Calculated properties

Q: What does PBEsol on HSE06 geometries give for a zinc-on-indium substitution (Zn_In) in cubic indium sesquioxide (charge +1, spin 1, on the In site with 6 O at a mean 2.19 Å, about C2 symmetry, nucleus: In with 6 O at 2.13 to 2.29 Å, 4.79 Å from the atom with the most spin, mean of 2 alike) (remark: a lower, rearranged state exists; the sign means little, as η is near 1)?
A: The ¹¹⁵In nuclear quadrupole coupling constant is -93.9 MHz.